Computed values

| Formula | Symmetry | System | Theory | Result |
|---|---|---|---|---|
| tetragonal Y3Si2 | P4/mbm | point defect Gd_Y (4-fold site), 1 in 18 | GGA-PBEsol | average DOS within approximately ±0.4 eV of the Fermi level 0.842 states/eV per atom; spin polarization near E_F 0.95 %; net magnetic moment of the simulation cell (spin only) 8.111 μ_B; largest local spin magnetic moment μ_spin 7.198 μ_B |
| orthorhombic palladium monosilicide | - | point defect Li_Pd, 1 in 16 | GGA-PBEsol | average DOS within approximately ±0.4 eV of the Fermi level 0.280 states/eV per atom |
| orthorhombic Ca3Nb3Ir6Al2Zn | F222 | - | LDA | average DOS within approximately ±0.4 eV of the Fermi level 0.683 states/eV per atom |
| MoNiAs | P-62m | Pb substituting for As (3-fold site), 1 in 9 | r²SCAN+SOC | average DOS within approximately ±0.4 eV of the Fermi level 0.694 states/eV per atom |
| tetragonal CaMg2Pd9 | P4/mmm | point defect Ni_Pd (site 3 of 4), 1 in 18 | GGA-PBEsol | average DOS within approximately ±0.4 eV of the Fermi level 0.861 states/eV per atom; spin polarization near E_F -6.80 %; net magnetic moment of the simulation cell (spin only) 1.063 μ_B; largest local spin magnetic moment μ_spin 0.539 μ_B |
| trigonal Pt5S4Se6 | P-3m1 | - | rVV10 | average DOS within approximately ±0.4 eV of the Fermi level 0.257 states/eV per atom |
| triclinic CdSnGePAs | P1 | point defect S_As, 1 in 7 | HISS | average DOS within approximately ±0.4 eV of the Fermi level 0.097 states/eV per atom |
| Lu2Au2In | P4/mbm | Cu substituting for Au, 1 in 12 | HSE | average DOS within approximately ±0.4 eV of the Fermi level 0.475 states/eV per atom |
| Ta2W9Mo | I4/mmm | - | GGA-PBEsol | average DOS within approximately ±0.4 eV of the Fermi level 0.416 states/eV per atom |
| hexagonal Y2AuCuSi2 | P-6m2 | point defect Zn_Cu, 1 in 4 | r²SCAN | average DOS within approximately ±0.4 eV of the Fermi level 0.449 states/eV per atom |
| tetragonal V5RhPt4 | P4/mmm | point defect Zn_Pt (site 1 of 2), 25% Zn | r²SCAN | average DOS within approximately ±0.4 eV of the Fermi level 0.783 states/eV per atom |
| tetragonal MnIr8 | I4/mmm | point defect Ru_Ir (next to 10 Ir and 2 Mn), 1 in 24 | GGA-PBEsol | average DOS within approximately ±0.4 eV of the Fermi level 0.886 states/eV per atom; spin polarization near E_F 3.27 %; largest local spin magnetic moment μ_spin 2.064 μ_B |